Calculated properties

| compound | space group | system | method | remark | result |
|---|---|---|---|---|---|
| C on O's site near the interface of amorphous Al2O3 on amorphous InGaZn4O7 | - | 0.3 Å into the amorphous Al2O3 from interface 1 | TASK | one site in one model; includes a wider rearrangement of the stack; the same calculation in HSE06 missed its lab check | +4/+2 CTL referenced to the VBM of amorphous InGaZn<sub>4</sub>O<sub>7</sub> 1.26 eV; +2/0 CTL referenced to the VBM of amorphous InGaZn<sub>4</sub>O<sub>7</sub> 1.59 eV; 0/-2 CTL referenced to the VBM of amorphous InGaZn<sub>4</sub>O<sub>7</sub> 1.85 eV |
| Ga-Zn-O in the amorphous phase (Ga:Zn at. ratio 1:1) | - | O atom (bonded to 2 Ga and 1 Zn; 3.91 Å from the defect) at an O vacancy holding two H (charge +2; as one H on metal and a hydroxyl; the missing O was bonded to 2 Ga and 1 Zn; nearest metals Ga at 1.7 Å, Ga at 1.9 Å, Zn at 2.3 Å, Zn at 2.7 Å and Ga at 3.4 Å) | HSE06 on r2SCAN geometries | such values missed their lab check; a learned potential made the glass | C_Q (e²qQ/h) of ¹⁷O 5.18 MHz |
| indium aluminum phosphide InAl<sub>3</sub>P<sub>4</sub> | P-43m | nickel substitutional on indium, ordered alloy | r2SCAN | - | Q<sub>Bader</sub>(Ni), q = 0 0.48 e; Q<sub>Bader</sub>(Ni), q = -1 0.47 e; Q<sub>Bader</sub>(Ni), q = -2 0.30 e |
| a-HfO<sub>2</sub> (6.7 OH/nm²) | - | band of the bend of OH bonded to two Hf (the highest in wavenumber of 4 such; one mode per cell) at the reacting site after the step O-H* + MoO2Cl2 → O-MoO2Cl* + HCl, 1.2 nm² surface cell | r2SCAN+rVV10 | such values missed their lab check in r2SCAN+rVV10; one small patch, and a learned potential made the glass; the product may have lower forms | ω<sub>harm</sub> 905 cm-1; harmonic wavenumber with deuterium substituted for hydrogen 671 cm-1 |